Calculated properties

Compound	Symmetry	Case	Method	Band gap by HSE06 with 14% exact exchange [eV]
FeO	C2/c	share: 14	HSE06 with 14% exact exchange	0.72